We ran DFT-PBEsol on C$_{\mathrm{N}}$ (next to 6 Ti) in ScTiSnN in P$\bar{3}$m1, #164 (1 in 8) and found that its mean density of states in a window of roughly ±0.4 eV centred on E$_{F}$ is 0.483 states/eV per atom. When Cu$_{\mathrm{Ir}}$ in Hf$_{2}$MnIr in Fm$\bar{3}$m, #225 (1 in 8) is calculated with DFT-PBEsol, the mean density of states in a window of roughly ±0.4 eV centred on E$_{F}$ is 0.425 states/eV per atom. When Al$_{\mathrm{Ga}}$ (site 1 of 3) in Y$_{2}$Cu$_{3}$InGa$_{4}$ in C222, #21 (1 in 12) is calculated with DFT-PBEsol, the mean density of states in a window of roughly ±0.4 eV centred on E$_{F}$ is 0.365 states/eV per atom. We ran mBEEF on Ir$_{\mathrm{Mn}}$ in MnAl in Pm$\bar{3}$m, #221 (1 in 16) and found that its mean density of states in a window of roughly ±0.4 eV centred on E$_{F}$ is 0.611 states/eV per atom, its spin polarisation of the electronic states near the Fermi level is -25.07 %, its net spin magnetization integrated over the cell is 43.78 μ_B and its maximum local spin moment is 3.069 μ_B. When TaCu$_{2}$Zn$_{3}$ in P4/mmm, #123 is calculated with DFT (r2SCAN), the mean density of states in a window of roughly ±0.4 eV centred on E$_{F}$ is 0.319 states/eV per atom. When Sr substituting for Ca (20-fold site) in Ca3PtNi8 in R-3m (1 in 9) is calculated with DFT (r2SCAN), the mean density of states in a window of roughly ±0.4 eV centred on E$_{F}$ is 0.825 states/eV per atom, the spin polarisation of the electronic states near the Fermi level is -50.11 %, the net spin magnetization integrated over the cell is 9.263 μ_B and the maximum local spin moment is 0.515 μ_B. We ran DFT-PBEsol on Fe substituting for Pt in BaPtGe3 in I4mm (1 in 5) and found that its mean density of states in a window of roughly ±0.4 eV centred on E$_{F}$ is 0.380 states/eV per atom. We ran HSE12 on As$_{\mathrm{Sn}}$ (10-fold site) in Pd$_{2}$AgSn$_{4}$ in R$\bar{3}$m, #166 (1 in 16) and found that its mean density of states in a window of roughly ±0.4 eV centred on E$_{F}$ is 0.311 states/eV per atom. When Lu substituting for Ti (8-fold site) in Ti5Si3 in P63/mcm (1 in 20) is calculated with DFT-PBEsol, the mean density of states in a window of roughly ±0.4 eV centred on E$_{F}$ is 0.719 states/eV per atom. We ran r²SCAN+rVV10 on Mn substituting for Cu in Cu in Fm-3m (12.5% Mn) and found that its mean density of states in a window of roughly ±0.4 eV centred on E$_{F}$ is 0.330 states/eV per atom, its spin polarisation of the electronic states near the Fermi level is -12.92 %, its net spin magnetization integrated over the cell is 4.171 μ_B and its maximum local spin moment is 3.955 μ_B. We ran r²SCAN+rVV10 on Ga$_{\mathrm{Pt}}$ (site 1 of 2) in Pt$_{2}$Al in Pnma, #62 (1 in 16) and found that its mean density of states in a window of roughly ±0.4 eV centred on E$_{F}$ is 0.290 states/eV per atom. When TaWCr$_{4}$ in F$\bar{4}$3m, #216 is calculated with DFT (r2SCAN), the mean density of states in a window of roughly ±0.4 eV centred on E$_{F}$ is 1.165 states/eV per atom. When P substituting for C (site 1 of 2) in Nb4AlC3 in P63/mmc (16.7% P) is calculated with r²SCAN+SOC, the mean density of states in a window of roughly ±0.4 eV centred on E$_{F}$ is 0.406 states/eV per atom. When neutral Fe$_{\mathrm{Nb}}$ in NbFeCo$_{4}$ in F$\bar{4}$3m, #216 (24-atom cell) is calculated with N12, the mean density of states in a window of roughly ±0.4 eV centred on E$_{F}$ is 1.367 states/eV per atom, the spin polarisation of the electronic states near the Fermi level is -53.09 %, the net spin magnetization integrated over the cell is 31.3 μ_B and the maximum local spin moment is 2.684 μ_B. We ran hybrid DFT (HSE06) on neutral v$_{\mathrm{Al}}$ (site 1 of 2) in In$_{2}$Al$_{2}$N$_{3}$P in P3m1, #156 (32-atom cell) and found that its mean density of states in a window of roughly ±0.4 eV centred on E$_{F}$ is 0.159 states/eV per atom. When Re$_{\mathrm{Si}}$ in B2 RuSi (1 in 16) is calculated with PBEsol+SOC (remark: doubtful: the run may have ended in a false, metastable or unconverged electronic or spin state), the mean density of states in a window of roughly ±0.4 eV centred on E$_{F}$ is 0.361 states/eV per atom, the net spin magnetization integrated over the cell is 0.001 μ_B and the maximum local spin moment is 0.003 μ_B. We ran hybrid DFT (HSE06) on C$_{\mathrm{N}}$ (site 7 of 8) in Zn$_{3}$Al$_{2}$Si$_{3}$N$_{8}$ in Pm, #6 (12.5% C) and found that its mean density of states in a window of roughly ±0.4 eV centred on E$_{F}$ is 0.094 states/eV per atom. When Ag$_{\mathrm{Cu}}$ (site 3 of 3) in NiCu$_{2}$Zn$_{3}$ in P$\bar{3}$m1, #164 (1 in 12) is calculated with MS-B86bl, the mean density of states in a window of roughly ±0.4 eV centred on E$_{F}$ is 0.349 states/eV per atom. We ran GFN1-xTB (tight binding) on TiMo$_{3}$S$_{6}$Se$_{2}$ in Pm, #6 (remark: doubtful: it relaxed to a cell whose proportions differ from the given one's by over 8%) and found that its mean density of states in a window of roughly ±0.4 eV centred on E$_{F}$ is 0.452 states/eV per atom. When Fe$_{\mathrm{Mn}}$ in TaNbMoMn in P4mm, #99 (1 in 8) is calculated with DFT (r2SCAN), the mean density of states in a window of roughly ±0.4 eV centred on E$_{F}$ is 0.620 states/eV per atom. We ran HSE12s on MgSc$_{2}$Zn in P4/mmm, #123 and found that its mean density of states in a window of roughly ±0.4 eV centred on E$_{F}$ is 0.661 states/eV per atom. We ran SCAN+rVV10 on neutral Zr$_{\mathrm{Sb}}$ (9-fold site) in Zr$_{2}$GaSb$_{3}$ in P$\bar{4}$m2, #115 (24-atom cell) and found that its mean density of states in a window of roughly ±0.4 eV centred on E$_{F}$ is 0.511 states/eV per atom. When a neutral La vacancy in LaScNiP2 in P63mc (30-atom cell) is calculated with hybrid DFT (HSE06), the mean density of states in a window of roughly ±0.4 eV centred on E$_{F}$ is 0.310 states/eV per atom. When neutral Pd$_{\mathrm{Pt}}$ in TaRuPtPd in Pmmm, #47 (32-atom cell) is calculated with hybrid DFT (HSE06), the mean density of states in a window of roughly ±0.4 eV centred on E$_{F}$ is 0.445 states/eV per atom.